DFT results

Ba2PbSi2O6(SO4) in Pnma, orthorhombic; r2SCAN meta-GGA; ΔE_f: -2.69 eV atom⁻¹